First-principles data

orthorhombic Ca1 Cd2 in Imma, no. 74 was studied in r2SCAN, where its energy liberated by reaction with solid Al equals 0.11 eV per Al atom and its first-step aluminum uptake by weight of starting material equals 6.8 %.
orthorhombic Bi2 Ca1 La2 in Pnma, no. 62 was studied in r2SCAN (remark: the crystal is unstable), where its energy liberated by reaction with solid Al equals 1.54 eV per Al atom.
Within r2SCAN, C40 TaSi2 in P6422 is found to have an energy liberated by reaction with solid Al of 0.03 eV per Al atom and a first-step aluminum uptake by weight of starting material of 34.1 %.
hexagonal Er1 In1 Sc1 in P6_3/mmc, no. 194 was studied in r2SCAN, where its energy liberated by reaction with solid Al equals 0.96 eV per Al atom and its first-step aluminum uptake by weight of starting material equals 1.4 %.
hexagonal C2 Hf3 S1 in P6_3/mmc, no. 194 was studied in r2SCAN, where its energy liberated by reaction with solid Al equals 0.05 eV per Al atom and its first-step aluminum uptake by weight of starting material equals 33.6 %.
Heusler ScCu2In was studied in r2SCAN (remark: the crystal is unstable), where its energy liberated by reaction with solid Al equals 0.64 eV per Al atom.
Within r2SCAN, tetragonal Nb4 O5 in P4_2/nmc, no. 137 (remark: the crystal is unstable) is found to have an energy liberated by reaction with solid Al of 2.37 eV per Al atom.
Within r2SCAN, tetragonal O1 Sb2 Sr1 Ti2 in P4/mmm, no. 123 is found to have an energy liberated by reaction with solid Al of 0.72 eV per Al atom and a first-step aluminum uptake by weight of starting material of 4.7 %.
Within r2SCAN, tetragonal Ge1 O8 Zr3 in I-42m, no. 121 is found to have an energy liberated by reaction with solid Al of 4.10 eV per Al atom and a first-step aluminum uptake by weight of starting material of 7.6 %.
orthorhombic O3 Tl2 Zr1 in Pnma, no. 62 was studied in r2SCAN (remark: the crystal is unstable), where its energy liberated by reaction with solid Al equals 5.80 eV per Al atom.
Within r2SCAN, hexagonal Al1 Ba1 Ge1 in P-6m2, no. 187 is found to have an energy liberated by reaction with solid Al of 0.11 eV per Al atom and a first-step aluminum uptake by weight of starting material of 22.8 %.
CaAuIn in Pnma was studied in r2SCAN, where its energy liberated by reaction with solid Al equals 0.34 eV per Al atom.
tetragonal WSi2 in I4/mmm was studied in r2SCAN, where its energy liberated by reaction with solid Al equals 0.03 eV per Al atom and its first-step aluminum uptake by weight of starting material equals 56.2 %.
Within r2SCAN, La4SnSb2 in I-42d (remark: the crystal is unstable) is found to have an energy liberated by reaction with solid Al of 0.81 eV per Al atom.
Within r2SCAN, cubic O1 Sc2 in Fd-3m, no. 227 (remark: the crystal is unstable) is found to have an energy liberated by reaction with solid Al of 1.83 eV per Al atom.
Within r2SCAN, monoclinic N3 Y2 Zr1 in C2/m, no. 12 is found to have an energy liberated by reaction with solid Al of 0.39 eV per Al atom and a first-step aluminum uptake by weight of starting material of 15.6 %.
Within r2SCAN, Er3AlC in Pm-3m is found to have an energy liberated by reaction with solid Al of 0.59 eV per Al atom and a first-step aluminum uptake by weight of starting material of 16.2 %.